Simulation summary

Within SevenNet-0 (machine-learned potential), tetragonal ordered Nb3Al0.5Ga0.5 (No. 115) is found to have a B0 of 164 GPa.

Within MACE-MPA-0 (machine-learned potential), tetragonal Pd2NiPtGe2 (No. 115) is found to have a B0 of 164 GPa.

Within r2SCAN, tetragonal GaAl4N2As3 (No. 119) is found to have a B0 of 108 GPa.

monoclinic BiTaO4 (bismuth orthotantalate) (No. 13) (with the lattice vectors of InTaO4) was studied in r2SCAN, where its B0 equals 99 GPa.

Within PBEsol, cubic ordered Mg0.25Hg0.75Te (No. 215) is found to have a B0 of 40 GPa.

Within MACE-MPA-0 (machine-learned potential), TiGeSi2O8 (Pm) is found to have a B0 of 233 GPa.

Within PBEsol, tetragonal MgSn4S5 (No. 87) (remark: doubtful: the cell is unstable against strain in DFT) is found to have a B0 of 54 GPa.

cubic ordered Zn0.25Cd0.75Te (No. 221) was studied in PET-OMat-S (machine-learned potential), where its B0 equals 46 GPa.